Calculated properties

Calculations on diamond cubic Si with r2SCAN meta-GGA yield a theoretical energy gap of 0.77 eV. Measurements on it find a band gap of 1.12 eV (adamantine, 300 K).
Calculations on SrBaH4 (101) (P4/mmm) (10.6 Å thin film) with DFT (PBEsol) (remark: doubtful: it includes the strain energy of another functional's geometry) yield an E_surf of 0.31 J m⁻².
With optB88-vdW, we obtain for TiNb2CN2 (010) (Imm2) (6.5 Å thin film) a vacuum work function of 3.38 eV.
Calculations on Mo4S5Se3 (P3m1) with DFT (PBE) yield a theoretical largest spacing between adjacent energy levels near the Fermi level of 0.423 eV and a theoretical E_LUMO − E_HOMO of 0.423 eV.